First-principles data

| crystal | symmetry | method | result |
|---|---|---|---|
| Au2SbO3 | P-1 | r2SCAN+rVV10 | magnetic moment 0.00 μB per atom |
| Mg2FeO3(OH)2 | P6_3/mmc | r2SCAN+rVV10 | highest magnetic moment on any atom 2.85 Bohr magnetons; saturation magnetisation μ_0M_s 0.00 T; energy change from FM to the most stable non-FM ordering -186 meV per magnetic atom |